Simulation summary

## am-InGaZnO4, O atom (bonded to 2 In and 1 Ga; 2.55 Å from the defect) at interstitial H (charge -1; as H on metal; nearest metals Zn at 1.7 Å, In at 1.8 Å, Ga at 2.9 Å, Zn at 3.0 Å and In at 3.2 Å)
DFT-r2SCAN results
remark: such values missed their lab check; a learned potential made the glass; usually not the lowest form at this charge; includes a lasting rearrangement of the glass
¹⁷O C_Q: 4.89 MHz
quadrupolar asymmetry parameter ηQ: 0.39